Calculated properties

Calculations on molybdenum iron boride in P4/mbm, no. 127 with PBEsol+SOC yield a density of states within about 0.2 eV of the Fermi level of 0.541 states/eV per atom and a largest spin moment on one atom of 1.602 μB.

With LAK, we obtain for Mg₅Au in R32, no. 155 a density of states within about 0.2 eV of the Fermi level of 0.264 states/eV per atom.

With DFT-PBE, we obtain for CoFe in R-3m, no. 166 a density of states within about 0.2 eV of the Fermi level of 1.086 states/eV per atom, a mean Fermi velocity of 2.870 10⁵ m/s, a spin polarisation near the Fermi level of -64.30 % and a largest spin moment on one atom of 2.488 μB. In experiments on Fe0.5Co0.5 (alloy), the ordered moment is 2.9 μB (for Fe, neutron diffraction).

With vdW-DF2, we obtain for HfTi₃Si₄ in Pmmm, no. 47 (+1.5% biaxial strain in the (001) plane) a density of states within about 0.2 eV of the Fermi level of 0.569 states/eV per atom.

Calculations on Zr₂HfTaGe₄ in Pmmm, no. 47 (+1% biaxial strain in the (010) plane, other dimensions held) with DFT-PBE yield a density of states within about 0.2 eV of the Fermi level of 0.472 states/eV per atom, an energy relative to the unstrained cell of 3.872 meV/atom and a mean in-plane stress, positive in tension of 3.449 GPa.

Calculations on Al₂Cu in P-3m1, no. 164 (+1.5% biaxial strain in the (11-20) plane) with WC yield a density of states within about 0.2 eV of the Fermi level of 0.245 states/eV per atom and a mean Fermi velocity of 10.20 10⁵ m/s.

Calculations on ZrHfGeN in R3m, no. 160 (on the lattice of ZrHfSiN) with DFT-r2SCAN yield a density of states within about 0.2 eV of the Fermi level of 0.378 states/eV per atom and a mean Fermi velocity of 6.483 10⁵ m/s.

Calculations on TiNbAlC in P-6m2, no. 187 with TPSS yield a density of states within about 0.2 eV of the Fermi level of 0.338 states/eV per atom.

Calculations on As₂P₅I₃ in Cm, no. 8 (at 2 GPa) with DFT (LDA) (remark: doubtful) yield a density of states within about 0.2 eV of the Fermi level of 0.331 states/eV per atom.

With r2SCAN+rVV10, we obtain for Ni3Fe in Fm-3m (remark: doubtful) a density of states within about 0.2 eV of the Fermi level of 1.060 states/eV per atom and a spin polarisation near the Fermi level of -70.82 %.

With DFT (LDA), we obtain for a 2D slab of TaSnSe₄ a density of states within about 0.2 eV of the Fermi level of 0.417 states/eV per atom.

Calculations on SrPbNb₂O₆ in P4/mmm, no. 123 (-2% uniaxial strain along [001]) with DFT-PBEsol yield a density of states within about 0.2 eV of the Fermi level of 0.298 states/eV per atom.